Simulation summary

| Compound | Symmetry | Case | Method | CO adsorption energy from a machine learning potential (structure relaxed with that potential, not DFT) [eV] |
|---|---|---|---|---|
| CrB-type ZrAl | Cmcm | (010) surface, slab: large | learned potential, on a structure that it relaxed and DFT didn't | -2.98 |
| Zr<sub>2</sub>Cd<sub>3</sub>In<sub>3</sub> | Pmmm | (001) surface | learned potential, on a structure that it relaxed and DFT didn't | -1.59 |
| ScRuSn | P-62m | (0001) surface | learned potential, on a structure that it relaxed and DFT didn't | -3.05 |
| Zr<sub>10</sub>In<sub>3</sub>Sb<sub>3</sub> | P-62m | (0001) surface | learned potential, on a structure that it relaxed and DFT didn't | -2.64 |